First-principles data

Q: What does r2SCAN meta-GGA give for Na₂PdH₂F₈ (space group C2/m, #12)?
A: The formation energy is -2.08 eV/atom.

Task: estimate the r2SCAN meta-GGA result for Y₄ZnS₂ (space group Cmcm, #63).
Answer: formation energy -1.44 eV/atom

Q: What does r2SCAN meta-GGA give for CsSi₃O₆(OH) (space group P2₁2₁2₁, #19)?
A: The formation energy is -2.69 eV/atom.

Task: estimate the r2SCAN meta-GGA result for TiMn₃Rh₄ (space group P4/mmm, #123).
Answer: formation energy -0.59 eV/atom

Q: What does r2SCAN+U+rVV10 give for MoICl₃ (space group Cc, #9)?
A: The formation energy is -0.88 eV/atom.

Q: What does r2SCAN meta-GGA give for Ti₃TaMn (space group C2/m, #12)?
A: The formation energy is -0.01 eV/atom.

Q: What does r2SCAN meta-GGA give for Ti₂Ir₆B (space group Fm3̄m, #225)?
A: The formation energy is -0.76 eV/atom.

Task: estimate the r2SCAN meta-GGA result for YPSe (space group Pnma).
Answer: formation energy -1.63 eV/atom

Q: What does r2SCAN meta-GGA give for Ca₃InAl (space group Cmcm, #63)?
A: The formation energy is -0.32 eV/atom.

Task: estimate the r2SCAN+rVV10 result for Na₈OBr₃Cl₃ (space group R3̄m, #166).
Answer: formation energy -1.82 eV/atom

Task: estimate the r2SCAN meta-GGA result for Ag5AuZn4 (space group C2/m).
Answer: formation energy 0.00 eV/atom

Task: estimate the r2SCAN meta-GGA result for Ac₂CuP₂O (space group C2/m, #12).
Answer: formation energy -1.89 eV/atom